gaseous InCl3(PH3)⁻, doublet, in loosely held pieces, anion of: trichloro(phosphine)indium / ωB97X-D3(BJ) / net Hirshfeld charge on the In atom: 0.26 e / Hirshfeld q_min(Cl): -0.41 e / most positive Cl net atomic charge by Hirshfeld partitioning: -0.38 e / In Hirshfeld spin population: 0.68 / minimum stockholder (Hirshfeld) spin population at an individual Cl atom: 0.10 / highest Cl Hirshfeld spin population: 0.11
gaseous InH3⁺, doublet, in loosely held pieces, cation of: indium trihydride / ωB97X-D3(BJ) / net Hirshfeld charge on the In atom: 0.90 e / Hirshfeld q_min(H): -0.02 e / most positive H net atomic charge by Hirshfeld partitioning: 0.15 e / In Hirshfeld spin population: 0.17 / minimum stockholder (Hirshfeld) spin population at an individual H atom: 0.02 / highest H Hirshfeld spin population: 0.79
gaseous InMe2(OPh), name: dimethyl(phenoxo)indium / ωB97X-D3(BJ) / net Hirshfeld charge on the In atom: 0.67 e / Hirshfeld fragment charge per coordinated methyl group: -0.14 e / Hirshfeld charge on the phenoxo ligand: -0.39 e
gaseous InMe3(OH2)⁺, doublet, cation of: aquatrimethylindium / ωB97X-D3(BJ) / net Hirshfeld charge on the In atom: 0.69 e / least positive Hirshfeld charge on one methyl ligand: -0.06 e / most positive net charge on a single CH3 ligand from Hirshfeld population analysis: 0.19 e / Hirshfeld charge on the aqua ligand: 0.23 e / In Hirshfeld spin population: 0.12 / lowest integrated Hirshfeld spin density on a single CH3 ligand: 0.04
gaseous InMe2(CH2SiMe3), name: dimethyl(trimethylsilylmethyl)indium / ωB97X-D3(BJ) / net Hirshfeld charge on the In atom: 0.56 e / Hirshfeld fragment charge per coordinated methyl group: -0.20 e / Hirshfeld charge on the trimethylsilylmethyl ligand: -0.17 e
gaseous In(OiPr)3, name: triisopropoxoindium / ωB97X-D3(BJ) / net Hirshfeld charge on the In atom: 0.73 e / Hirshfeld charge on each isopropoxo ligand: -0.24 e
gaseous InF3(NCMe)⁺, doublet, cation of: (acetonitrile)trifluoroindium / ωB97X-D3(BJ) / net Hirshfeld charge on the In atom: 1.03 e / Hirshfeld q_min(F): -0.28 e / most positive F net atomic charge by Hirshfeld partitioning: -0.09 e / Hirshfeld charge on the acetonitrile ligand: 0.43 e / In Hirshfeld spin population: -0.01 / minimum stockholder (Hirshfeld) spin population at an individual F atom: 0.00
gaseous InHF2⁺, doublet, rearranged, cation of: difluorohydridoindium / ωB97X-D3(BJ) / net Hirshfeld charge on the In atom: 1.04 e / net Hirshfeld charge on the H atom: 0.30 e / Hirshfeld q_min(F): -0.26 e / most positive F net atomic charge by Hirshfeld partitioning: -0.09 e / In Hirshfeld spin population: 0.79 / H Hirshfeld spin population: 0.00
gaseous InCl2(OtBu)⁻, doublet, anion of: (tert-butoxo)dichloroindium / ωB97X-D3(BJ) / net Hirshfeld charge on the In atom: 0.31 e / partial charge per Cl atom (Hirshfeld): -0.42 e / Hirshfeld charge on the tert-butoxide ligand: -0.49 e / In Hirshfeld spin population: 0.72 / Hirshfeld spin on each Cl: 0.10 / Hirshfeld-integrated spin density ρs on the tert-butoxide group: 0.08
gaseous In(OMe)⁻, doublet, anion of: methoxoindium / ωB97X-D3(BJ) (remark: more diffuse functions might bind the anion more) / net Hirshfeld charge on the In atom: -0.44 e / Hirshfeld charge of the OMe group: -0.56 e / In Hirshfeld spin population: 0.92 / OCH3 group spin population (Hirshfeld): 0.08
gaseous InH3, name: indium trihydride / ωB97X-D3(BJ) / net Hirshfeld charge on the In atom: 0.45 e / partial charge per H atom (Hirshfeld): -0.15 e
gaseous InCl3(NCMe)⁻, doublet, in loosely held pieces, anion of: (acetonitrile)trichloroindium / ωB97X-D3(BJ) / net Hirshfeld charge on the In atom: 0.28 e / partial charge per Cl atom (Hirshfeld): -0.39 e / In Hirshfeld spin population: 0.69 / Hirshfeld spin on each Cl: 0.10